Computed values

With DFT-HSE06, we obtain for a Ge atom (bonded to 4 Ge at 2.45 to 2.78 Å; 4.4 Å from the defect's centre; 5.2 Å into the Ge from the interface) at interstitial H (charge -1; 7.8 Å into the Ge from the interface) in a stack of GeO2 on Ge(001) (remark: one small model of the interface) a ground-state IAO charge of Ge of -0.12 e.